Simulation summary

Formula; Symmetry; Theory; Effective mass of electrons [m_0]
InBr2F; Immm; r2SCAN+rVV10; 0.33
Na3Er3ThTe8; R-3m; r2SCAN+rVV10; 0.51
LaY7O12; I2_12_12_1; DFT (r2SCAN); 0.62
Rb2CuBrCl3; Aea2; r2SCAN+rVV10; 4.10
Li3Tl2NiO6; C2/m; r2SCAN+U; 3.10
Ga2S3; P21/c; DFT (r2SCAN); 0.86
CsAg(SeO4)2; C2/m; DFT (r2SCAN); 2.60
BaS6; Pbca; r2SCAN+rVV10; 1.10